{"formula": "TiNb5CrWC4", "sg": "Pm", "xc": "DFT (PBE)", "remark": "doubtful: it includes the strain energy of another functional's geometry", "mixing enthalpy with respect to Pm TiNb5W2C4 and Pm TiNb5Cr2C4 [meV per atom]": 7.434}